Simulation summary

Q: What does r²SCAN+SOC give for a Mo-for-Al substitution in Zr3AlC2 MAX phase (1/6 substitution) (remark: doubtful: it includes the strain energy of another functional's geometry)?
A: The energy of substitution is 2.2 eV.

Task: estimate the r²SCAN result for the MgTi4Rh5(110) surface (P4/mmm) (8.8 Å thick film).
Answer: ⟨dNN⟩ 2.544 Å, film thickness measured between the outermost atomic centers 7.066 Å and min. internuclear distance 2.396 Å